formula, case, method, remark, result
monoclinic hafnium oxide, "point defect C_O, 3-coordinate O site, mean O–Hf bond length 2.08 Å, spin-only moments 0 μB (charge +2) and 1 μB (charge +1), charge +2 in a higher-lying local minimum", HSE, "one charge is never the lowest (negative U); the spin is unsure; a lower electronic state was found; the host also self-traps holes; such barriers missed their lab check, and real ones can be far lower", "hole capture barrier E_b (classical, CCD, initial charge state q = +1) 0.50 eV; Marcus barrier for hole capture in charge state +1 0.47 eV"
wurtzite gallium nitride, "(V_Ga–V_N) defect complex, μ_tot(q = +3) = 1 μB, μ_tot(q = +2) = 2 μB", HISS, "the spin is unsure; may be a broken-symmetry spin state; the carrier changes its orbital on the way; such barriers missed their lab check, and real ones can be far lower", "hole capture barrier E_b (classical, CCD, initial charge state q = +2) 0.00 eV; Marcus barrier for hole capture in charge state +2 0.00 eV"
diamond cubic silicon, "point defect Co_Si, μ_tot(q = -1) = 2 μB, μ_tot(q = -2) = 3 μB", HSE, "such barriers missed their lab check, and real ones can be far lower", "classical electron trapping barrier from configuration-coordinate potential energy curves, defect charge -1 before capture 0.02 eV; E_b (Marcus), electron capture, q = -1 0.02 eV; Marcus barrier for hole capture in charge state -2 1.35 eV"
4H-silicon carbide, "point defect Au_Si, Si_h site, net magnetic moment 1 μB when the charge is -2 and 0 μB when it is -3", DD-r2SCAN, "such barriers missed their lab check, and real ones can be far lower", "classical electron trapping barrier from configuration-coordinate potential energy curves, defect charge -2 before capture 0.15 eV; E_b (Marcus), electron capture, q = -2 0.15 eV"
beta-silicon nitride, "(H_i–O_i) defect complex, μ_tot(q = 0) = 1 μB, μ_tot(q = -1) = 0 μB, q = -1 in a metastable atomic configuration", HSE, "one charge is never the lowest (negative U); such barriers missed their lab check, and real ones can be far lower", "classical electron trapping barrier from configuration-coordinate potential energy curves, defect charge 0 before capture 2.19 eV"